DFT results

Task: estimate the rev-vdW-DF2//r2SCAN+rVV10 result for the removal of one surface atom as IrCl3(g) on Ir(111), with a quarter layer of O in fcc hollows (2×2), after adsorbing 15.7 Cl per nm² (1.02 nm² cell) (remark: not checked against measurements; a rebuilt layer, which a real surface needn't reach; an upper bound; r2SCAN+rVV10's magnetism here may be an artefact).
Answer: lowest removal energy found among the sites, with any ligands supplied by the surface 2.67 eV

Task: estimate the PBEsol (partly with r2SCAN force constants) + T-matrix and Boltzmann transport result for In incorporated on the Ge sublattice (In_Ge) in rutile GeO2 (charge -1, no free-carrier scattering, 1e20 defects/cm³) (remark: the same calculation in r2SCAN missed its lab check on dopants that give free carriers).
Answer: average phonon-defect scattering rate at 1.5 THz due to the mass difference only 0.072 ns⁻¹, average phonon-defect scattering rate at 2 THz due to the mass difference only 0.26 ns⁻¹, average phonon-defect scattering rate at 3 THz due to the mass difference only 2.2 ns⁻¹, average phonon-defect scattering rate at 4 THz due to the mass difference only 18 ns⁻¹, average phonon-defect scattering rate at 6 THz due to the mass difference only 19 ns⁻¹ and average phonon-defect scattering rate at 8 THz due to the mass difference only 11 ns⁻¹

Task: estimate the scalar-relativistic r2SCAN result for the K + Hg system (two neutral atoms in free space) (lowest electronic state found).
Answer: E_HOMO at R = 2.2 Å -1.90 eV, E_HOMO at R = 2.4 Å -2.37 eV, E_HOMO at R = 2.6 Å -2.40 eV, E_HOMO at R = 2.8 Å -2.43 eV, E_HOMO at R = 3 Å -2.47 eV and E_HOMO at R = 3.25 Å -2.51 eV

Task: estimate the rev-vdW-DF2 result for CH2CNCH2 on Cu(111).
Answer: shortest adsorbate-to-substrate C–Cu bond distance 1.99 Å, shortest adsorbate-to-substrate N–Cu bond distance 1.98 Å, longest C-H bond length in the adsorbate 1.10 Å, intra-adsorbate C–C bond length 1.38 Å and longest C-N bond length in the adsorbate 1.41 Å

Q: What does transition-state theory on rev-vdW-DF2//r2SCAN+rVV10 give for the etch step (*O)3SiF + H2S(g) → (*O)2SiF(SH) + *OH (H2S breaking the Si-O back bond) on α-cristobalite SiO2(101) surface with 4.9 single silanols/nm² (1.63 nm² cell) (remark: r2SCAN+rVV10 missed its lab check on barriers)?
A: The log₁₀[r(1 Torr, 25 °C)/s⁻¹] for reaction from the gas phase (r per free site) is -21.6, the log₁₀[r(1 Torr, 250 °C)/s⁻¹] for reaction from the gas phase (r per free site) is -11.5, the log₁₀[r(1 Torr, 600 °C)/s⁻¹] for reaction from the gas phase (r per free site) is -6.0, the base-10 logarithm of the first-order rate constant in s⁻¹ for reaction of the adsorbed reactant at 25 °C is -18.7, the base-10 logarithm of the first-order rate constant in s⁻¹ for reaction of the adsorbed reactant at 250 °C is -5.7 and the base-10 logarithm of the first-order rate constant in s⁻¹ for reaction of the adsorbed reactant at 600 °C is 1.2.

Task: estimate the r2SCAN + spin-orbit coupling + Boltzmann transport with a constant mean free path result for CaPtSn (Pnma) (r2SCAN structure, axes b < a < c) (remark: not checked against measurements).
Answer: orbital MR (B ⊥ I, Bλ = 100 T nm, three-axis average) 2.0 %, orbital MR (B ⊥ I, Bλ = 1000 T nm, three-axis average) 38 %, orbital LMR at B × MFP = 100 T nm (mean of three axes) 0.67 % and orbital LMR at B × MFP = 1000 T nm (mean of three axes) 14 %

Task: estimate the LC-ωPBE-D3(BJ)/SMD//B3LYP-D4 result for the aqueous cleavage of the Si-Cl bond of Si(OSiH3)3-Cl (a cluster model of SiO2 with leftover Cl) by acid hydrolysis with H3O⁺ (3 further explicit waters, etchant at 1 mol/L, associative path) (remark: this method missed its lab check; the change with temperature is unreliable; probably too high, as the hydronium must stay beside the bond).
Answer: lg(k/s⁻¹) per bond from Eyring theory at 80 °C and c(etchant) = 1 mol/L -1.3 and lg(k/s⁻¹) per bond from Eyring theory at 160 °C and c(etchant) = 1 mol/L -0.9

Q: What does DD-r2SCAN give for a defect pair of F incorporated on the O sublattice and C incorporated on the O sublattice (F_O–C_O) in HfZrO4 (Pc) (an ordered alloy, in its lowest form at each charge) (remark: not checked against measurements)?
A: The ΔV_rel (q = -1, EF = EV) is 7.2 Å3, the ΔV_rel (q = -1, EF = EC) is 5.0 Å3, the gradient of formation energy against tensile biaxial strain, (001) plane, charge -1, p-type limit (EF at VBM) is -106 meV/% and the strain derivative of the defect formation energy under uniaxial tension along [100], charge state -1, Fermi level at the VBM is 7 meV/%.

Task: estimate the r2SCAN with HSE06 band edges result for Na incorporated on the Ce sublattice (Na_Ce) in ceria (CeO2) (Fm-3m).
Answer: zero-phonon line (ZPL) for electron capture at q = 0 2.19 eV, structural relaxation energy after a defect of charge 0 captures an electron 0.80 eV, mean phonon energy of the q → q − 1 electron-capture transition with q = 0 83 meV, lower bound on the HR factor for electron capture at charge 0 9.6, classical electron capture barrier for charge state 0 0.61 eV and 300 K emission peak width (FWHM) for capture of a CBM electron by the 0 charge state 0.63 eV

Q: What does B2GP-PLYP-D3(BJ)//ωB97X-D3(BJ) give for the electron-induced dipolar dissociation of gaseous NiHI into H⁻ and NiI⁺ (remark: not checked against measurements; a ground state's spin is unsure; an electronic state is unsure)?
A: The reaction threshold energy from thermochemistry at 0 K is 10.38 eV.

Task: estimate the r²SCAN result for heavily doped InAs (F-43m) with 3.7% substitution of As by S ([S] = 6.6×10²⁰ cm⁻³) (periodic array of neutral dopants, at the undoped r2SCAN+rVV10 lattice, no spin-orbit coupling) (remark: not checked against measurements).
Answer: electron–dopant coupling strength (RMS matrix element × cell volume, Δk = 0.60 Å⁻¹, 1.21 eV from the CB edge) 130 eV Å³

Q: What does DD-PBE0 give for interstitial O in amorphous In-Ga-Zn oxide (In:Ga:Zn = 1:1:2) (at a site where it rests at charge 0 as a peroxide ion, with O bonded to Zn at 1.98 Å, In at 2.30 Å, In at 2.33 Å, and O bonded to Zn at 2.05 Å, Zn at 2.30 Å, Fermi level at the conduction band minimum, against ½O2) (remark: a learned potential made the glass; not checked against measurements, and a related check on crystals missed; a single hole may be bound too weakly; one site in one model)?
A: The energy of formation for charge state -1 is -0.47 eV.

Task: estimate the DD-r2SCAN result for B incorporated on the Si sublattice (B_Si) in beta-Si3N4 (net spin 1 μB at charge 0 and 0 μB at charge -1).
Answer: acceptor level (0/−) above Ev 1.41 eV and acceptor level (0/−) below Ec 5.54 eV

Q: What does HSE give for a defect pair of an O vacancy defect and La incorporated on the Hf sublattice (Vac_O–La_Hf) in m-HfO2 (charge 0, spin 1/2, on the O site with 3 Hf at a mean 2.08 Å, about C1 symmetry, nucleus: La with 7 O at 2.23 to 3.13 Å, part of the defect, 3.74 Å from the atom with the most spin) (remark: hardly checked against measurements for such a metal; the isotropic part lacks core polarization)?
A: The principal ¹³⁹La hyperfine coupling of smallest magnitude is 345 MHz, the lanthanum-139 principal hyperfine constant A2 (second largest in magnitude) is 353 MHz and the principal ¹³⁹La hyperfine coupling of largest magnitude is 480 MHz.

Task: estimate the scalar-relativistic r2SCAN result for an isolated Ta⁰–Ta⁰ atom pair (lowest electronic state found, spin-unrestricted).
Answer: net number of unpaired spins at a separation of 1.6 Å 2

Q: What does B2GP-PLYP-D3(BJ)//ωB97X-D3(BJ) give for the gas-phase dissociative ionization e⁻ + Cp → C5H4 (SMILES [C]1C=CC=C1) + H⁺ + 2 e⁻ (parent molecule: cyclopentadienyl radical) (remark: not checked against measurements)?
A: The reaction threshold energy from thermochemistry at 0 K is 18.36 eV.

Task: estimate the r2SCAN+rVV10 result for the band of the rock of CH3 bonded to C (mixed with the C-C stretch of CH3 bonded to C; the higher in wavenumber of 2 such; one mode per cell) at the reacting site after the step Si-H* + Hf(NEtMe)4 → Si-NEtMe* + HfH(NEtMe)3 on H–Si(100)(2×1) with one Si–H bond per dimer atom (1.2 nm² cell) (remark: not checked against measurements; this method's intensities are noisy on Si and Ge, and weak ones by twofold or more; the product may have lower forms).
Answer: IR intensity per cell from the dynamic dipole normal to the surface 0.0 km/mol

Task: estimate the RPBE//rev-vdW-DF2 result for the reaction NiCl2* + H* → NiCl* + HCl* on Ni-terminated δ-Ni2Si(100) (axes b < a < c) (remark: the saddle has no imaginary mode on a rigid slab).
Answer: barrier height from the separately adsorbed reactants 1.02 eV

Q: What does r²SCAN give for an O atom (bonded to 2 Ga and 1 Zn at 1.86 to 1.92 Å) in amorphous GaZnO_x (Ga/Zn = 1/1) (defect-free, quenched sample 2) (remark: such values missed their lab check; a learned potential made the glass)?
A: The ¹⁷O quadrupole coupling C_Q (eQV_zz/h) is 5.23 MHz and the EFG asymmetry parameter η is 0.84.

Task: estimate the a mean-field microkinetic model on r2SCAN+rVV10//rev-vdW-DF2 (worse than guessing on published processes) result for thermal ALD of CuAl2 on Al-terminated θ-CuAl2(001) from Cu(dmap)2, then AlCl3, then H2 (doses: 10 Pa for 2 s then 100 Pa for 10 s then 100 Pa for 10 s, with 5 s purges, dmap: 1-dimethylamino-2-propoxide) (remark: this model missed its lab check; the precursor already loosens a ligand as it lands; the model has no sink for the precursor's carbon, so any that stays limits growth; saturation is unsure, as dense layers rebuild the surface; no growth of CuAl2, with solid Al2O3 favoured; that may be false, as this functional puts deposition too far uphill; not yet steady).
Answer: net Al growth per cycle at 400 °C 0.041 atoms/nm² and net Cu growth per cycle at 400 °C 0.061 atoms/nm²

Q: What does ωB97M(2)//PBE0-D3(BJ) give for the gas-phase reaction [ZnH(NH2)]2 → 2 ZnH(NH2) (remark: not checked against measurements)?
A: The enthalpy change of dissociation at 298 K is 135.7 kJ/mol.

Task: estimate the LAK on r2SCAN geometries result for a Ga atom (bonded to 4 O; 2.99 Å from the defect) at an O vacancy (charge +2; the missing O was bonded to 3 Ga; nearest metals Ga at 2.6 Å, Ga at 2.8 Å, Ga at 2.8 Å, Ga at 3.0 Å and Ga at 3.2 Å) in amorphous Ga2O3 (remark: such values missed their lab check; a learned potential made the glass).
Answer: ⁷¹Ga quadrupole coupling constant (C_Q) -27.8 MHz

Q: What does ωB97M-V//ωB97X-D3(BJ) give for the gas-phase dissociative ionization e⁻ + OtBu → Me2CO + CH3⁺ + 2 e⁻ (parent molecule: tert-butoxyl radical) (remark: not checked against measurements)?
A: The reaction threshold energy from thermochemistry at 0 K is 9.85 eV.

Task: estimate the transition-state theory on HSE06-D3(BJ)//r2SCAN+rVV10 result for the reaction O-[C3H9Si]* + MoCl5 → O-MoCl4* + [C3H9Si]Cl at a full inhibitor layer of (dimethylamino)trimethylsilane (bound by SiMe3(NMe2) + H* → SiC3H9* + C2H7N; 2.7 per nm²) on OH-terminated a-WO3 (4.1 OH/nm²) as a model for tungsten native oxide (1.46 nm² cell, gas at 10 Pa) (remark: not checked against measurements; a surface atom is drawn up, over an unknown barrier; an unconfirmed saddle; one patch of a glass that a learned potential made; with estimated vibrations).
Answer: log10[k(400 °C)/s⁻¹] for the adsorbed precursor state reacting -5.1

Task: estimate the r2SCAN+rVV10 result for Al0.75Sc0.25N:B (12.5 cat%), layered hexagonal structure with the layers fixed flat (stress-free, one quasi-random Al30Sc12B6N48 cell).
Answer: ECN(Al) 4.1, d_mean(Al), bond length 1.931 Å, ECN(B) 2.5, d_mean(B), bond length 1.469 Å, ECN(Sc) 4.6 and d_mean(Sc), bond length 2.109 Å

Task: estimate the PBEsol on rescaled r2SCAN geometries result for an extra F atom in amorphous WN (in one cell, at the most stable site, with nearby atoms W 2.15, W 2.15, W 2.26, N 2.39, N 2.41, N 2.41 Å away, without zero-point energy) (remark: not checked against measurements; a learned potential made the glass).
Answer: solution energy per atom at the most stable site relative to F2 gas -2.44 eV

Task: estimate the HSE result for Pca2₁ ZrO2 with 6.25% Gd on cation sites and 3.12% F on anion sites (stress-free, one quasi-random Zr30Gd2O62F2 cell, single domain, axis 1 the long one and 3 along the polarization as counted from fluorite) (remark: not checked against measurements).
Answer: elastic modulus C44 84 GPa, elastic modulus C55 75 GPa and elastic modulus C66 112 GPa

Task: estimate the r²SCAN result for Er-doped polar orthorhombic HfO2 (Pca2₁) with Er on 18.8% of cation sites and charge-compensating vacancies on 4.69% of O sites (stress-free, one quasi-random Hf26Er6O61 cell, single domain, axis 1 the long one and 3 along the polarization as counted from fluorite) (remark: not checked against measurements; the polar phase is strongly distorted; functionals disagree widely).
Answer: piezoelectric coefficient e33 -0.05 C/m²

Task: estimate the LAK on r2SCAN geometries result for an In atom (bonded to 6 O; 3.30 Å from the defect) at interstitial H (charge +1; as a hydroxyl; nearest metals Ga at 2.4 Å, In at 2.6 Å, In at 2.9 Å, In at 3.1 Å and In at 3.3 Å) in amorphous mixed oxide of indium, gallium and zinc in the atomic proportions 10:1:1 (remark: such values missed their lab check, which had only other elements; a learned potential made the glass; includes a lasting rearrangement of the glass).
Answer: nuclear quadrupole interaction constant C_Q(¹¹⁵In) 323 MHz

Task: estimate the HSE06 on r2SCAN+rVV10 geometries result for an SnS-type monolayer of GeSe (at -2% strain along the zigzag axis with the other axis held, relaxed from a polar start) (remark: not checked against measurements).
Answer: in-plane component of the 2D polarization 509 pC/m and effective charge per metal atom averaged over the polar displacement 4.8 e

Task: estimate the DD-r2SCAN result for B on Ge's site next to a vacancy of Si in zinc-blende SiGe (F-43m) (an ordered alloy, net spin 2 μB at charge -1 and 1 μB at charge -2) (remark: the spin is unsure; the pair isn't bound at some charges; such values missed their lab check).
Answer: Franck–Condon relaxation energy in charge state -1 after a vertical transition from charge state -2 0.16 eV, Huang–Rhys factor in charge state -1, starting from the geometry of charge state -2 11, ħΩ (charge -1, -1/-2 configuration coordinate) 14 meV, Franck–Condon relaxation energy in charge state -2 after a vertical transition from charge state -1 0.09 eV, Huang–Rhys factor in charge state -2, starting from the geometry of charge state -1 6.8 and ħΩ (charge -2, -1/-2 configuration coordinate) 14 meV

Task: estimate the rev-vdW-DF2 result for the H-transfer step H2O(ad) + hfac(ad) → OH(ad) + hfacH(ad) on the (211) facet of Rh (Hhfac: hexafluoroacetylacetone (enol), hfac: hexafluoroacetylacetonate) (remark: not checked against measurements).
Answer: reaction energy at infinite separation of the adsorbed species -0.34 eV